DFT results

monoclinic (P21/c) Hf0.5Zr0.5O2 with Y on 3.12% of the cation sites and P on 3.12% of the cation sites (stress-free, one quasi-random Hf15Zr15YPO64 cell) was studied in r²SCAN+rVV10, where its effective coordination number of phosphorus equals 4.0, its mean bond distance of P to its bonded neighbours equals 1.560 angstrom, its effective coordination number of oxygen equals 3.2 and its mean bond distance of O to its bonded neighbours equals 2.095 angstrom.